{"compound": "HfO4Zr", "space_group": "Cmmm", "system": "zinc atom occupying a hafnium lattice site (Zn_Hf)", "method": "r2SCAN", "remark": "this charge state isn't settled", "local magnetic moment on the Zn atom in charge state +1, within its PAW sphere [μ_B]": 0.03}
{"compound": "silicon (100) surface, initially bare with p(2×2) buckled dimers, with 3.4 × 10¹⁴ Br atoms/cm² adsorbed", "system": "removal of one surface atom as SiBr(g), periodic surface cell, 1.18 nm² in area", "method": "HSE06//r2SCAN+rVV10", "remark": "not checked against measurements; an upper bound", "energy of removal at the most favourable site found, using surface ligands where any are needed [eV]": 5.94}
{"compound": "gas-phase dissociative ionization e⁻ + ZnCl(NEt2) → ZnCl⁺ + NEt2 + 2 e⁻", "method": "ωB97M-V//ωB97X-D3(BJ)", "remark": "not checked against measurements", "thermodynamic energy threshold E_thr at 0 K [eV]": 11.83}
{"compound": "the gas-phase dissociative electron attachment e⁻ + Si(nPr)F2 → Si(nPr)F⁻ + F", "method": "B2GP-PLYP-D3(BJ)//ωB97X-D3(BJ)", "remark": "not checked against measurements", "thermodynamic energy threshold E_thr at 0 K [eV]": 4.77}
{"compound": "amorphous SiN:H containing 20 at.% hydrogen (modeled as Si44N62H26)", "system": "reaction Si-H + HF → Si-F + H2 of one molecule with one Si-H bond, one 1.47 Å bond sampled as typical, leaving H initially bonded to 1 Si, attacked Si lying 1.47 Å from its H neighbour and 1.74, 1.75 and 1.77 Å from its three N neighbours", "method": "r2SCAN on r2SCAN+rVV10 geometries", "remark": "the same calculation in r2SCAN+rVV10 missed its lab check on reaction energies; the glass is a bond-switching model", "reaction energy (relative to the gas-phase molecule and pristine glass, by-product in the gas phase, negative if exothermic) [eV]": -1.45}
{"compound": "wurtzite BeO", "space_group": "P6_3mc", "system": "vanadium atom occupying a beryllium lattice site", "method": "HSE06", "remark": "this method missed its lab check on levels", "FWHM at 300 K of the luminescence from hole capture by a centre of charge 0 [eV]": 0.85}
{"compound": "β-Ga2O3", "system": "zinc atom occupying a gallium lattice site (Zn_Ga), lowest formation energy configuration for each q", "method": "HSEsol", "remark": "the supercell may bias an open shell's anisotropy; not checked against measurements", "P_min (q = 0), lowest principal value of the elastic dipole tensor P_ij (P > 0 for expansion) [eV]": 3.2, "middle principal value of the elastic dipole tensor P_ij at q = 0 (positive = expands the crystal) [eV]": 4.2, "largest principal value of the elastic dipole tensor in charge state 0 (positive for lattice expansion) [eV]": 4.4}
{"compound": "O in place of one Ti atom 2.2 Å below the Ti(0001) surface", "system": "O relaxes off the site", "method": "rev-vdW-DF2", "remark": "this method missed its lab check on pure metals; magnetic, but relaxed without spin; a whole plane shifted sideways, so it may depend on the slab's size; metastable, as a structure with a displaced host atom lies over 1 eV lower", "substitution energy of O for Ti (O referenced to gas-phase H2O minus H2, Ti to solid Ti) [eV]": -1.36, "impurity segregation energy, E(this site) − E(same site type 4.5 Å deep) [eV]": 0.07}